DFT results

diffusion of the interstitial N along the coincidence interface of Al3Sc(111) with N-terminated WC-type TaN(0001), 1:4 surface unit cells, twist angle 0°, in-plane strain in TaN of -1.6% and -1.6%
functional: RPBE
remark: the same calculation in r2SCAN missed its lab check; an idealized interface
segregation energy from the same defect in bulk Al3Sc (negative if bound): -0.28 eV